First-principles data

3C-SiC (F-43m), Fe on Si's site, neutral by PBEsol (partly with r2SCAN force constants) + T-matrix (remark: not checked against measurements; from a small supercell, whose images affect the defect strongly) → resonant frequency of phonon–defect scattering 6.4 THz